{"compound": "one W atom on a free-standing graphene membrane with an O-substituted one-ring nanopore (6 C atoms missing, 6 rim atoms replaced by O)", "method": "HSE06+rVV10 on r²SCAN+rVV10 geometries", "remark": "the same calculation in r2SCAN+rVV10 missed its lab check", "adsorption energy at the most stable site, relative to the isolated atom (positive = bound) [eV]": 0.91, "energy at the top of the pass-through barrier, relative to the atom far from the sheet [eV]": 0.23, "energy at the global minimum site vs. adatom on the pristine sheet [eV]": -0.36, "energy relative to an adatom on the pristine sheet at the transition state for passing through [eV]": 0.79}